- Sn(NMe2)4 adsorbed on Ru(0001), with a quarter layer of O in hcp hollows (2×2), coverage 0.99 × 10¹⁴ cm⁻², molecular state: rev-vdW-DF2 (remark: at best metastable, as a reacted form is lower in r2SCAN+rVV10; a bond of the surface opens) min. d(N–Ru), adsorbate N to surface Ru 2.15 angstrom